Cl-substituted a-Al2O3 (initially bare, 5.4 O nm⁻² replaced, 2 Cl for each), reaction O(surface) + Cl2(g) → 2 Cl(surface) + 1/2 O2(g), cell area 1.11 nm² by RPBE//r²SCAN+rVV10 (remark: not checked against measurements; a rebuilt layer, which a real surface needn't reach; one patch of a glass that a learned potential made) => mean reaction energy (from zero up to this coverage) 0.04 eV
a Si vacancy with added 4 H near the interface of Si4O5N2 on Si(001), 3.4 Å into the Si from interface 1 by r²SCAN (remark: one site in one model; a nearby site is lower; a lower state of another sort isn't counted; a broken-symmetry spin state; not checked against measurements) => binding energy (positive if bound) relative to 4 separate atoms of interstitial H 5.5 Å into the Si (Fermi level at the VBM of Si) 7.04 eV, binding energy (positive if bound) relative to 4 separate atoms of interstitial H 5.5 Å into the Si (Fermi level at mid-gap of Si) 8.56 eV